DFT results

[r2SCAN+rVV10] Co2SbAsTe2 (P21): formation energy = -0.18 eV/atom
[OFR2] TaNb3SbN3 (Cm) (remark: doubtful: it includes the strain energy of another functional's geometry): formation energy = -0.73 eV/atom
[SevenNet-0 (machine-learned potential)] YIn2GaN4 (Pm): formation energy = -0.43 eV/atom
[PBEsol] Ca2HfZrSbP3 (Pm): formation energy = -1.14 eV/atom
[optB86b-vdW] Y2NiAuC (P4/mmm): formation energy = -0.63 eV/atom
[AM05] RuCu (Pmma) (remark: doubtful: it includes the strain energy of another functional's geometry): formation energy = 0.30 eV/atom
[LDA] InGaSSe (C2/m) (remark: doubtful: it includes the strain energy of another functional's geometry): formation energy = -0.50 eV/atom
[vdW-DF] RbAuS2 (P4/mbm) (remark: doubtful: it includes the strain energy of another functional's geometry): formation energy = -0.69 eV/atom
[r2SCAN+rVV10] LaYO3 (P63/mmc): formation energy = -3.79 eV/atom
[r²SCAN] CsVN2 (Fd-3m): formation energy = -0.96 eV/atom
[r2SCAN+SOC] SrLaAg2Ga2 (P-3m1): formation energy = -0.45 eV/atom
[PBEsol] RbCoSe2 (I-4m2): formation energy = -0.50 eV/atom
[MACE-MPA-0 (machine-learned potential)] MgZrFe4 (F-43m): formation energy = -0.15 eV/atom
[PBEsol] Na2HgBr3Cl (Amm2): formation energy = -1.24 eV/atom
[MACE-MPA-0 (machine-learned potential)] Ta2Nb2Au (C2/m): formation energy = -0.02 eV/atom
[r2SCAN+D3(BJ)-ATM] Li2Ga2STe3 (C2): formation energy = -0.85 eV/atom
[r2SCAN+SOC] Zr2MoAu (P4/mmm): formation energy = -0.39 eV/atom
[HSE06] Sn2Bi2STe4 (P-3m1) (remark: doubtful: it includes the strain energy of another functional's geometry): formation energy = -0.27 eV/atom
[r2SCAN+D3(BJ)] Re3S5Se (P3m1): formation energy = -0.37 eV/atom
[vdW-DF2] Ca2HfZrAs4 (P2/m): formation energy = -1.21 eV/atom
[vdW-DF] Sc3RhNi2 (P4/mmm): formation energy = -0.71 eV/atom
[r2SCAN+D3(BJ)-ATM] AsBi3P2 (Cm): formation energy = 0.10 eV/atom
[PBEsol] InGeSb2 (R-3m): formation energy = 0.06 eV/atom
[PBEsol] AlPtNiZn (I-4m2): formation energy = -0.65 eV/atom